Within r2SCAN on r2SCAN+rVV10 geometries, the reaction Ge-S + NH3 → Ge-NH2 + H-S of one molecule with one Ge-S bond in GeS2 (amorphous) (attack at the Ge of one GeS4 unit, 2.23 Å bond taken as typical, leaving S shared by 2 Ge with a bridging angle of 109°) (remark: not checked against measurements; a learned potential made the glass) is found to have a ΔE(free molecule + empty glass → pre-reaction complex) of 0.32 eV.